Simulation summary

Compound; Symmetry; Case; Method; Remark; Result
ZrVGa; I4/mmm; -; GGA-PBEsol; -; "electronic DOS in a window of about ±0.2 eV centered on the Fermi energy 0.979 states/eV per atom; shear modulus (VRH average) 69.38 GPa; E_Hill 179.4 GPa; elastic stiffness coefficient c11 187.4 GPa; elastic stiffness coefficient c12 145.2 GPa; elastic stiffness coefficient c13 92.42 GPa"
CaO; P63/mmc; +1.5% biaxial strain in the (0001) plane; rigid-ion Morse (force field); -; "elastic strain energy 4.472 meV per atom; ⟨σ_∥⟩ (tension positive) 3.394 GPa"
TaAu4; I4/m; -; PET-OMat-S (machine-learned potential); -; compression modulus 159 GPa
K2LiAs; R3m; -; GGA-PBEsol; -; conduction-band effective mass 0.11 m0
Ag2HfBr4Cl2; C2/m; -; HSE06+D3; -; "ρ 5.010 g/cm³; mean nearest-neighbour distance 2.601 Å; unit cell dimension a 6.719 Å; cell parameter along the b axis 12.35 Å; c-axis lattice parameter 6.313 Å; cell angle beta (conventional cell) 96.69 °"
In3GaSe2S2; R3m; at 3 GPa; r2SCAN+D3(BJ); -; average volume per atom 24.6 A^3/atom
Mg2La3Ag; P4/mmm; -; r²SCAN; -; average volume per atom 30.1 A^3/atom
MgBeZn2Se4; R3m; in the MgBeZn2S4 lattice; PET-OMAD-S (machine-learned potential); without LO-TO splitting; highest phonon wavenumber at q = 0 (without LO–TO splitting) 596 cm-1
AgCuHgSnTe4; I-4; at 2 GPa; HSE; -; computed lowest direct bandgap 0.414 eV
CsKH2I4; I422; -; PET-MAD-S 1.6 (machine-learned potential); -; average volume per atom 38.9 A^3/atom
CuInSe2; P-4m2; +3% (001) biaxial strain; DFT-LDA; -; "elastic strain energy 8.020 meV per atom; ⟨σ_∥⟩ (tension positive) 1.761 GPa"
Mg2InN; R-3m; -; r²SCAN; -; "ab-plane electron-phonon resistivity at room temperature 21.35 μΩ-cm; phonon resistivity ρ_ph parallel to c at room temperature 206.9 μΩ-cm; total EPC strength λ 0.649; mean free path of electrons at room temperature 6.327 nm"
Cu2CdGeS2Se2; Fmm2; -; GGA-PBEsol; -; Debye temperature from elastic constants 271.0 K
Cd3S2Te; P6_3mc; -; LAK; -; computed lowest direct bandgap 0.504 eV
HfTiGe4; Amm2; -2.4% (001) biaxial strain; r²SCAN; without LO-TO splitting; highest phonon wavenumber at q = 0 (without LO–TO splitting) 285 cm-1
B2NP; P-4m2; at a pressure of 2 GPa; r²SCAN; without LO-TO splitting; highest phonon wavenumber at q = 0 (without LO–TO splitting) 996 cm-1
NiSn2; R-3m; in the AuSn2 lattice; r2SCAN-L; -; electronic DOS in a window of about ±0.2 eV centered on the Fermi energy 0.572 states/eV per atom
GaAlSb2; Pmm2; -; r2SCAN+D4; -; m_h* (harmonic average over directions) 0.139 m0
Li2CdSnSe2Te2; C2; -; DD-RSH-CAM; -; computed band gap E_g 2.14 eV
orthorhombic Bi2SiO5; Cmc2_1; -1.5% biaxial strain parallel to (100), zero out-of-plane strain; GGA-PBEsol; -; "lowest Γ-point phonon frequency excluding acoustic modes (imaginary reported as negative) 64.29 cm-1; one-third of the trace of the high-frequency dielectric tensor 5.080; long-wavelength index of refraction (isotropic average) 2.254"
CrAuTe4; P2/m; -; r²SCAN; not the ground state; "electronic DOS in a window of about ±0.2 eV centered on the Fermi energy 0.139 states/eV per atom; spin polarization near E_F 5.37 %; largest atomic spin magnetic moment 3.241 Bohr magnetons"
SnPbTi2O6; I4mm; -; PET-OMAD-S+D3(BJ) (machine-learned potential); doubtful: it relaxed to a cell whose proportions differ from the given one's by over 8%; "shear modulus (VRH average) 56.68 GPa; E_Hill 144.7 GPa; maximum zone-centre vibrational frequency of the computational cell 819.8 cm-1; formation energy referenced to the P4mm phases of PbTiO3 and SnTiO3 -0.511 meV per atom; Poisson's ratio ν_H in the Hill approximation 0.276; polycrystalline longitudinal sound velocity 5.095 km s⁻¹"
ZnAlAsS; R3m; -; HSE; -; computed band gap E_g 2.28 eV
SnGe2Si6C; Cm; -; r²SCAN; -; "average nearest-neighbor distance for germanium atoms 2.013 Å; average nearest-neighbor distance for tin atoms 2.271 Å"